First-principles data

r2SCAN+rVV10 with HSE06 band edges run on AgVO3·H2O (Pnma), Mo on V's site, in the growth that favours it most finished: defect formation energy of the +1 charge state for EF at the valence band edge = -1.14 eV, defect formation energy of the 0 charge state for EF at the valence band edge = 1.21 eV, defect formation energy of the -1 charge state for EF at the valence band edge = 3.93 eV
r²SCAN run on Ca₃Ir₂Ga₃ (No. 62), Mössbauer signal from 193Ir nuclei finished: quadrupole splitting (QS) at the Ir site = -2.10 mm/s, EFG Vzz (Ir) = -13.0 ×10²¹ V/m², (Vxx − Vyy)/Vzz at the Ir site = 0.55
HSE run on Mn₃CrP₆Te₂O₂₄ (No. 1) finished: maximum absolute site-projected moment within Mn spheres = 4.16 μB, maximum absolute site-projected moment within Cr spheres = 2.41 μB
r2SCAN + SOC run on TiV₂Te₆ (No. 12) finished: magnetocrystalline anisotropy K = 0.54 MJ/m³, magnetic anisotropy ΔE = 0.40 meV per magnetic atom
r²SCAN run on Ca₃F₇ (No. 12) finished: S_vib(50 K) = 13 J/(mol K)
r2SCAN+rVV10 run on BiAuSeS (No. 160), Mössbauer signal from 197Au nuclei finished: quadrupole splitting (QS) at the Au site = -4.71 mm/s, EFG Vzz (Au) = -44.4 ×10²¹ V/m², (Vxx − Vyy)/Vzz at the Au site = 0.00
r²SCAN run on CaYB (No. 63) finished: mean Bader charge on calcium atoms = 0.74 e, mean Bader charge on yttrium atoms = 0.52 e
HSE06 + SOC run on Si₀.₈₇₅Sn₀.₁₂₅/Si₀.₁₈₇₅Ge₀.₈₁₂₅ heterojunction, (001) orientation, at the in-plane lattice constant of Ge finished: electron barrier from Si₀.₈₇₅Sn₀.₁₂₅ into Si₀.₁₈₇₅Ge₀.₈₁₂₅ = 0.466 eV, hole barrier from Si₀.₈₇₅Sn₀.₁₂₅ into Si₀.₁₈₇₅Ge₀.₈₁₂₅ = -0.348 eV, calculated bandgap of Si₀.₈₇₅Sn₀.₁₂₅ = 0.733 eV
HSE06 + SOC run on Bi2Te3 (C2/m), electrons finished: Seebeck coefficient α for a doping density of 1e+21/cm³ at 900 K = -50 μV/K
r²SCAN run on Zr₂Rh₂Au (No. 127) finished: EFG Vzz (Au) = 34.5 ×10²¹ V/m², (Vxx − Vyy)/Vzz at the Au site = 0.00, magnitude of the Au quadrupole coupling constant = 457 MHz, Au NQR frequency ν_NQR (highest line) = 228 MHz
r2SCAN with HSE06 band edges run on YVO₄ (No. 63), substitutional Co impurity at the Y site (Co_Y) finished: zero-phonon line energy E_ZPL for capture of a hole by the defect with charge -1 = 2.44 eV, relaxation energy for hole capture in charge state -1 = 0.73 eV, ⟨ħω⟩ (h⁺ capture, initial q = -1) = 83 meV, emission peak energy for radiative hole capture in charge state -1 = 1.71 eV, full width at half maximum of the emission band at 300 K for hole capture at charge -1 = 0.60 eV
r2SCAN + SOC run on LaCo3 (Pmmn) finished: La orbital moment for magnetization along the a axis = -0.006 μB
r²SCAN run on antiperovskite Fe₃PtN, neutral Pt monovacancy (VPt), Pt-rich regime (remark: ends as Fe on Pt's site beside a vacancy of Fe) finished: ΔM_net = 0.2 μB
r2SCAN+rVV10 with HSE06 band edges run on Pnma BaCl2(001) on F-43m InSb(111)A (remark: this method missed its lab check) finished: electron barrier from InSb into BaCl₂ = 2.66 eV
r²SCAN run on Y₂IrCu₂ (No. 12) finished: EFG Vzz (Ir) = -18.9 ×10²¹ V/m², (Vxx − Vyy)/Vzz at the Ir site = 0.63, magnitude of the Ir quadrupole coupling constant = 374 MHz, Ir NQR frequency ν_NQR (highest line) = 199 MHz
r2SCAN+rVV10 shifted to the HSE06 gap run on Cs2RhCl6 (Fm-3m) finished: α_dir(589 nm) = 0.43 per μm, η_max of an ideal 0.5 μm thick solar cell (direct transitions only) = 23.5 %
r²SCAN run on In5Ga2 (P4/mbm) finished: convex hull distance ΔE_hull = 81 meV/atom
r²SCAN run on Cr₂MnAuN (No. 25) finished: EFG Vzz (Au) = -5.34 ×10²¹ V/m², (Vxx − Vyy)/Vzz at the Au site = 0.98
r²SCAN run on LaAu4Ge2 (P42/mnm), 197Au Mössbauer spectrum finished: quadrupole splitting (QS) at the Au site = 0.44 mm/s, EFG Vzz (Au) = 3.65 ×10²¹ V/m², (Vxx − Vyy)/Vzz at the Au site = 0.95
r²SCAN run on Ac₃Os₂O₁₀ (No. 12) finished: EFG Vzz (Os) = 19.5 ×10²¹ V/m², (Vxx − Vyy)/Vzz at the Os site = 0.78, magnitude of the Os quadrupole coupling constant = 405 MHz, Os NQR frequency ν_NQR (highest line) = 222 MHz
r²SCAN run on Ba₁₂IrPd₆ (No. 148) finished: EFG Vzz (Ir) = -8.26 ×10²¹ V/m², (Vxx − Vyy)/Vzz at the Ir site = 0.00, magnitude of the Ir quadrupole coupling constant = 163 MHz, Ir NQR frequency ν_NQR (highest line) = 81.5 MHz
r2SCAN+rVV10 run on benitoite-type BaTiSi₃O₉ (11-20) covered by tetragonal Ti₃Ge (101) (remark: this method failed a lab check: work of separation) finished: work of interfacial separation = 1.87 J/m²
r2SCAN + SOC run on Zr₅MnRu₄ (No. 123) finished: magnetocrystalline anisotropy K = -0.081 MJ/m³, magnetic anisotropy ΔE = -0.089 meV per magnetic atom
HSE run on rhombohedral perovskite LaAlO₃, substitutional Mg impurity at the Al site adjacent to a substitutional Mg impurity at the Al site (MgAl–MgAl) (remark: the host may rearrange around Mg_Al–Mg_Al(0); a level of Mg_Al–Mg_Al may be missing) finished: trap level Et − Ev (0/-2) = 0.66 eV, trap depth Ec − Et (0/-2) = 4.80 eV